[PBE+D3(BJ)] vanadium tantalum selenide (VTaSe4) [P-6m2], +1.6% biaxial strain parallel to (0001): strain perpendicular to the (0001) plane = -0.760 %
[PBEsol] calcium manganese oxide (CaMn4O8) [R-3m], +1% biaxial strain parallel to (0001): strain perpendicular to the (0001) plane = -0.691 %
[PBE+D3(BJ)] 1T-TiSe2, +1% biaxial strain parallel to (0001): strain perpendicular to the (0001) plane = -0.481 %
[PBEsol] scandium indium oxide (ScInO3) [R-3], +1% biaxial strain parallel to (0001): strain perpendicular to the (0001) plane = -0.802 %
[rev-vdW-DF2] WMoSeTe3 [P3m1], -2.25% biaxial strain parallel to (0001): strain perpendicular to the (0001) plane = 1.122 %
[PBE] WMo3N4 [P-3m1], +1.5% biaxial strain in the (0001) plane: strain perpendicular to the (0001) plane = -0.842 %
[r2SCAN] In6Sb5N [P31m], -1.2% biaxial strain in the (0001) plane: strain perpendicular to the (0001) plane = 0.627 %
[PBEsol] paraelectric LiNbO3, -1.5% biaxial strain parallel to (0001): strain perpendicular to the (0001) plane = 1.167 %
[PBEsol] scandium indium aluminum nitride (Sc2InAlN4) [R-3m], +1.2% biaxial strain parallel to (0001): strain perpendicular to the (0001) plane = -0.582 %
[PBEsol] ilmenite-type ZnSnO3 [R-3], +1% biaxial strain in the (0001) plane: strain perpendicular to the (0001) plane = -0.928 %
[PBEsol] ordered Cd0.25Zn0.75S [P3m1], +1.5% biaxial strain parallel to (0001): strain perpendicular to the (0001) plane = -1.018 %
[PBE] indium aluminum antimonide (In6AlSb7) [R3], -2.4% biaxial strain parallel to (0001): strain perpendicular to the (0001) plane = 1.412 %
[r2SCAN] rubidium iron chloride (RbFeCl3) [P63/mmc], -1% biaxial strain parallel to (0001): strain perpendicular to the (0001) plane = 0.396 %
[PBEsol] magnesium aluminum oxide (Mg3Al2O6) [R3m], +1.6% biaxial strain parallel to (0001): strain perpendicular to the (0001) plane = -1.116 %
[PBEsol] alpha-quartz SiO2 [P3221], +1% biaxial strain in the (0001) plane: strain perpendicular to the (0001) plane = -0.140 %
[r2SCAN] lithium iron palladium oxide (Li3Fe3PdO8) [R-3m], -1.6% biaxial strain parallel to (0001): strain perpendicular to the (0001) plane = 1.032 %
[PBE] Ti3Bi intermetallic [P63/mmc], +1% biaxial strain parallel to (0001): strain perpendicular to the (0001) plane = -0.831 %
[PBEsol] Ba2Mn2Sb2O [P63/mmc], +1% biaxial strain parallel to (0001): strain perpendicular to the (0001) plane = -0.828 %
[PBEsol] rhombohedral LaGaO3 [R-3c], -1.5% biaxial strain in the (0001) plane: strain perpendicular to the (0001) plane = 1.074 %
[PBE+D3(BJ)] niobium tungsten sulfide (NbWS4) [P-3m1], -2.25% biaxial strain parallel to (0001): strain perpendicular to the (0001) plane = 0.671 %
[PBE] lead cadmium selenide (PbCd5Se6) [P3m1], +1.2% biaxial strain parallel to (0001): strain perpendicular to the (0001) plane = -1.053 %
[PBE] RuCo3Si4 [R3], -1% biaxial strain in the (0001) plane: strain perpendicular to the (0001) plane = 0.801 %
[PBE+D3(BJ)] delta-GaSe [P63mc], +3% biaxial strain parallel to (0001): strain perpendicular to the (0001) plane = -1.866 %
[PBEsol] PtAu intermetallic [R-3m], -1.6% biaxial strain parallel to (0001): strain perpendicular to the (0001) plane = 2.024 %